AuGa2 in Fm-3m by DFT (r2SCAN) (remark: doubtful: it includes the strain energy of another functional's geometry) → formation energy -0.2 eV/atom
α-lithium aluminate in R-3m, rhombohedral, (10-10) surface, 8.2 Å thick film by TPSS → theoretical band gap 0.0 eV
trigonal Li5AgCl6 in P-3m1, trigonal, S incorporated on the Cl sublattice (S_Cl) (site 2 of 3), 1-in-24 replacement by DFT-PBE → net spin moment of the cell 1 μB, largest spin moment on one atom 0.306 μB
LaMnSi2 in Cmcm, Gd substituting for La, under -1% of biaxial strain in the (010) plane, 1 in 8 by DFT-PBEsol → density of states within about 0.4 eV of the Fermi level 0.510 states/eV per atom, spin polarisation near the Fermi level -21.72 %, net spin moment of the cell 21.84 μB, largest spin moment on one atom 6.969 μB